{"compound": "orthorhombic BaBiO2I", "space_group": "Cmcm", "method": "HSE06+D3", "net magnetic moment μ [μB/atom]": 0.00}
{"compound": "trigonal AgScSe2", "space_group": "P-3m1", "method": "r2SCAN meta-GGA", "net magnetic moment μ [μB/atom]": 0.00}
{"compound": "hexagonal Ru2TiGe", "space_group": "P63/mmc", "method": "r2SCAN meta-GGA", "net magnetic moment μ [μB/atom]": 0.00}
{"compound": "orthorhombic YTc2Si", "space_group": "Cmcm", "method": "r²SCAN+rVV10", "net magnetic moment μ [μB/atom]": 0.00}
{"compound": "YBiSb2O8", "space_group": "P2/c", "method": "r2SCAN meta-GGA", "net magnetic moment μ [μB/atom]": 0.00}
{"compound": "cubic Li2Ra2(SO4)3", "space_group": "P213", "method": "HSE06 hybrid DFT", "net magnetic moment μ [μB/atom]": 0.00}
{"compound": "tetragonal Mn2Fe3Pd3", "space_group": "P-4m2", "method": "r2SCAN meta-GGA", "net magnetic moment μ [μB/atom]": 2.30}
{"compound": "Sc4MgAg3", "space_group": "Pmmm", "method": "r2SCAN meta-GGA", "net magnetic moment μ [μB/atom]": 0.00}
{"compound": "orthorhombic CdGeP2", "space_group": "Pna21", "method": "r2SCAN meta-GGA", "net magnetic moment μ [μB/atom]": 0.00}
{"compound": "orthorhombic CdZn(CN2)2", "space_group": "I212121", "method": "r²SCAN+rVV10", "net magnetic moment μ [μB/atom]": 0.00}
{"compound": "tetragonal Ta4ReSi3", "space_group": "I4/mcm", "method": "GGA-PBEsol", "net magnetic moment μ [μB/atom]": 0.00}
{"compound": "tetragonal Li4ReO5", "space_group": "I4/m", "method": "r2SCAN meta-GGA", "net magnetic moment μ [μB/atom]": 0.00}
{"compound": "tetragonal Mg2Hg", "space_group": "I4/mmm", "method": "r2SCAN meta-GGA", "net magnetic moment μ [μB/atom]": 0.00}
{"compound": "cubic Sc3MgN", "space_group": "Pm-3m", "method": "r2SCAN meta-GGA", "net magnetic moment μ [μB/atom]": 0.00}
{"compound": "orthorhombic Al3SbTe3", "space_group": "Pmm2", "method": "r²SCAN+rVV10", "net magnetic moment μ [μB/atom]": 0.00}
{"compound": "triclinic Ca2Bi2O5", "space_group": "P-1", "method": "r2SCAN meta-GGA", "net magnetic moment μ [μB/atom]": 0.00}
{"compound": "tetragonal CaFe2Co2", "space_group": "I4/mmm", "method": "r2SCAN meta-GGA", "net magnetic moment μ [μB/atom]": 1.69}
{"compound": "HoYO2(O2)", "space_group": "Cm", "method": "r2SCAN meta-GGA", "remark": "4f moments left out", "net magnetic moment μ [μB/atom]": 0.00}
{"compound": "orthorhombic MgMnGe", "space_group": "Pnma", "method": "r2SCAN meta-GGA", "net magnetic moment μ [μB/atom]": 0.00}
{"compound": "sphalerite-type CdSe", "method": "HSE06 hybrid DFT", "net magnetic moment μ [μB/atom]": 0.00}
{"compound": "wurtzite BAs", "space_group": "P63mc", "method": "HSE06 hybrid DFT", "net magnetic moment μ [μB/atom]": 0.00}
{"compound": "tetragonal ZrNb2WO4(AsO4)4", "space_group": "P4", "method": "r2SCAN meta-GGA", "net magnetic moment μ [μB/atom]": 0.00}
{"compound": "orthorhombic WB", "space_group": "Pnma", "method": "r2SCAN meta-GGA", "net magnetic moment μ [μB/atom]": 0.00}
{"compound": "hexagonal WTe2", "space_group": "P63/mmc", "method": "HSE06+D3", "net magnetic moment μ [μB/atom]": 0.00}
{"compound": "Al6MoO12", "space_group": "R-3", "method": "HSE06 hybrid DFT", "net magnetic moment μ [μB/atom]": 0.00}
{"compound": "monoclinic Ni5Ge4O13", "space_group": "C2", "method": "r²SCAN+U", "remark": "the magnetic order is undecided", "net magnetic moment μ [μB/atom]": 0.09}
{"compound": "hexagonal ordered W0.5Mo0.5N2", "space_group": "P-6m2", "method": "r2SCAN meta-GGA", "net magnetic moment μ [μB/atom]": 0.00}
{"compound": "cubic CuS2", "space_group": "Pa-3", "method": "GGA-PBEsol", "net magnetic moment μ [μB/atom]": 0.00}
{"compound": "orthorhombic Au2Zn3", "space_group": "Fdd2", "method": "r²SCAN+rVV10", "net magnetic moment μ [μB/atom]": 0.00}
{"compound": "rhombohedral Ti2NbB6", "space_group": "R-3m", "method": "r2SCAN meta-GGA", "net magnetic moment μ [μB/atom]": 0.00}
{"compound": "hexagonal ZrMnB4", "space_group": "P6/mmm", "method": "r2SCAN meta-GGA", "net magnetic moment μ [μB/atom]": 0.00}
{"compound": "orthorhombic TaGaSi", "space_group": "Cmcm", "method": "r²SCAN+D4", "net magnetic moment μ [μB/atom]": 0.00}